{"formula": "O_i in amorphous InGaZnO₄ with a low mass density of 5.53 g/cm³", "case": "at a site where it rests at charge 0 as a peroxide ion, with O bonded to Zn at 2.00 Å, Ga at 2.05 Å, In at 2.38 Å, and O bonded to Zn at 1.97 Å, Zn at 2.11 Å", "xc": "HSE06 (relaxed in HSE06)", "remark": "a learned potential made the glass; not checked against measurements, and a related check on crystals missed; one site in one model; includes a lasting rearrangement of the glass", "E_CBM - E(-/2-) [eV]": 1.46, "E(0/2-) - E_VBM [eV]": 1.58, "E(-/2-) - E_VBM [eV]": 1.22}